First-principles data

1. oxygen vacancy with adjacent nitrogen substitution (2 N for 2 O) close to the interface of amorphous SiO<sub>2</sub> on amorphous InGaZnO<sub>4</sub> (model 2), 2.3 Å into the amorphous InGaZnO4 from interface 1: HISS (remark: one site in one model; one charge is only metastable; the glass itself may hold the carrier; involves a charge at which two N have bonded as N2 or its anion; the defect moves or rebonds away from this site; a nearby site is lower; a lower state of another sort isn't counted; includes a wider rearrangement of the stack; an unsure charge correction; its depth differs with its charge; the same calculation in HSE06 missed its lab check) thermodynamic charge-state transition energy (+5/+4) measured from the valence band top of amorphous InGaZnO<sub>4</sub> 4.37 eV